With DFT (r2SCAN), we obtain for As at the Σ11 (332)[1-10] symmetric tilt grain boundary in bcc Mo (substituting for Mo 1.9 Å from the boundary plane, one solute atom per 0.93 nm²) (remark: this method missed its lab check) an E_seg relative to a substitutional site in bulk Mo (negative if bound) of -0.86 eV.